Pt3Li3H2 (Cmmm, no. 65) was studied in PBEsol, where its density ρ equals 12.15 g/cm3 and its total density of states (TDOS) at E_F equals 0.26 per eV per atom.
ZrBeN2 (P3m1, no. 156) was studied in r2SCAN, where its density ρ equals 5.00 g/cm3 and its crystal binding energy relative to isolated atoms equals 6.14 eV atom⁻¹.
BiSbCl4 (P21, no. 4) was studied in r²SCAN+rVV10, where its density ρ equals 4.48 g/cm3, its energy above the lowest-energy combination of other phases equals 121 meV atom⁻¹ and its crystal binding energy relative to isolated atoms equals 2.70 eV atom⁻¹.
HgPd2Ca2 (Immm, no. 71) was studied in r2SCAN, where its density ρ equals 7.28 g/cm3, its energy above the lowest-energy combination of other phases equals -27 meV atom⁻¹, its crystal binding energy relative to isolated atoms equals 3.27 eV atom⁻¹ and its total density of states (TDOS) at E_F equals 0.41 per eV per atom.
Within r²SCAN+rVV10, HfScI6 (R-3, no. 148) is found to have a density ρ of 5.05 g/cm3, an energy above the lowest-energy combination of other phases of 26 meV atom⁻¹, a crystal binding energy relative to isolated atoms of 3.63 eV atom⁻¹ and a total density of states (TDOS) at E_F of 0.15 per eV per atom.
Within r²SCAN+D4, UBi2O6 (P-3m1, no. 164) is found to have a density ρ of 10.06 g/cm3 and an energy above the lowest-energy combination of other phases of 14 meV atom⁻¹.
GaGeTe (R-3m, no. 166) was studied in r²SCAN+D4, where its density ρ equals 5.37 g/cm3 and its energy above the lowest-energy combination of other phases equals -3 meV atom⁻¹. Experimentally, it has a density of 5.3 g/cm³ (rhombohedral, directly measured, below X-ray density).
Within r2SCAN, ThCdTl2Se4 (P2/m, no. 10) is found to have a density ρ of 7.47 g/cm3, an energy above the lowest-energy combination of other phases of 50 meV atom⁻¹ and a crystal binding energy relative to isolated atoms of 3.77 eV atom⁻¹.
Within r²SCAN+rVV10, In5CaN2 (P-3m1, no. 164) is found to have a density ρ of 6.68 g/cm3, an energy above the lowest-energy combination of other phases of 36 meV atom⁻¹, a crystal binding energy relative to isolated atoms of 3.49 eV atom⁻¹ and a total density of states (TDOS) at E_F of 0.22 per eV per atom.
Within r²SCAN+rVV10, TlLaGeCl6 (P3) is found to have a density ρ of 4.53 g/cm3, an energy above the lowest-energy combination of other phases of 12 meV atom⁻¹ and a crystal binding energy relative to isolated atoms of 3.92 eV atom⁻¹.
Within r2SCAN, ZnCl2O4 (P-1, no. 2) is found to have a density ρ of 3.37 g/cm3, an energy above the lowest-energy combination of other phases of 350 meV atom⁻¹ and a crystal binding energy relative to isolated atoms of 2.46 eV atom⁻¹.
Within r2SCAN, K3Sc2V3O12 (P213) is found to have a density ρ of 2.90 g/cm3, an energy above the lowest-energy combination of other phases of 65 meV atom⁻¹ and a crystal binding energy relative to isolated atoms of 5.75 eV atom⁻¹.
Within r2SCAN, AlPdMgLi (R-3m, no. 166) is found to have a density ρ of 4.48 g/cm3, an energy above the lowest-energy combination of other phases of -4 meV atom⁻¹, a crystal binding energy relative to isolated atoms of 3.31 eV atom⁻¹ and a total density of states (TDOS) at E_F of 0.30 per eV per atom.
C14 Mg2Ca was studied in PBE, where its density ρ equals 1.73 g/cm3, its energy above the lowest-energy combination of other phases equals -48 meV atom⁻¹, its crystal binding energy relative to isolated atoms equals 1.76 eV atom⁻¹ and its total density of states (TDOS) at E_F equals 0.64 per eV per atom.
Within r2SCAN, PtNa2S2 (Cmc21, no. 36) is found to have a density ρ of 5.07 g/cm3, an energy above the lowest-energy combination of other phases of -30 meV atom⁻¹ and a crystal binding energy relative to isolated atoms of 3.78 eV atom⁻¹.
NbAgO2F2 (Pc, no. 7) was studied in optB86b-vdW, where its density ρ equals 5.27 g/cm3 and its energy above the lowest-energy combination of other phases equals 23 meV atom⁻¹.